Computed values

r2SCAN meta-GGA gives an O atom (bonded to 2 In and 1 Ga; 3.89 Å from the defect) at an O vacancy (charge +2; the missing O was bonded to 3 In and 1 Zn; nearest metals In at 1.8 Å, Zn at 2.2 Å, In at 2.4 Å, In at 2.6 Å and Zn at 3.3 Å) in InGaZnO4 (amorphous, quench rate = 270 K/ps) (remark: not checked against measurements; a learned potential made the glass; includes a lasting rearrangement of the glass; without the cell's charged background, about 0.2 eV higher per unit of positive charge; with the core hole its sign may differ) an initial-state contribution to the O 1s binding energy shift from the average over O atoms in the defect-free film of -0.09 eV and an O 1s binding energy shift in the initial-state approximation, relative to the same atom without the defect of 0.38 eV.

r2SCAN meta-GGA predicts that an O atom (bonded to 3 Ga; 3.05 Å from the defect) at an O vacancy (charge 0; the missing O was bonded to 2 In and 1 Ga; nearest metals Ga at 1.6 Å, In at 1.7 Å, In at 2.2 Å, Zn at 2.7 Å and Ga at 2.7 Å) in amorphous mixed oxide of indium, gallium and zinc in the atomic proportions 1:3:2 (remark: not checked against measurements; a learned potential made the glass; with the core hole its sign may differ) has an initial-state contribution to the O 1s binding energy shift from the average over O atoms in the defect-free film of 0.16 eV and an O 1s binding energy shift in the initial-state approximation, relative to the same atom without the defect of -0.20 eV.

r2SCAN meta-GGA gives an O atom (bonded to 2 In and 2 Zn; 2.55 Å from the defect) at interstitial H (charge -1; as a hydroxyl; nearest metals In at 2.5 Å, In at 2.6 Å, In at 2.8 Å, In at 2.8 Å and Zn at 3.4 Å) in amorphous mixed oxide of indium, gallium and zinc in the atomic proportions 10:1:1 (remark: not checked against measurements; a learned potential made the glass; it may ionize in a larger cell; metals trap two of the electrons, and in HSE06 such forms are almost never as stable as charge +1; without the cell's charged background, about 0.2 eV higher per unit of positive charge; with the core hole its sign may differ) an initial-state contribution to the O 1s binding energy shift from the average over O atoms in the defect-free film of 0.48 eV and an O 1s binding energy shift in the initial-state approximation, relative to the same atom without the defect of 0.29 eV.

r2SCAN meta-GGA predicts that an O atom (neighbours Ga at 1.81 Å (which has 4 O), Zn at 1.91 Å (4 O), In at 2.11 Å (6 O)) in amorphous In-Ga-Zn oxide (In:Ga:Zn = 2:2:1) (defect-free, quenched sample 3) (remark: not checked against measurements; a learned potential made the glass) has an initial-state contribution to the O 1s binding energy shift from the average over O atoms in the defect-free film of -0.30 eV.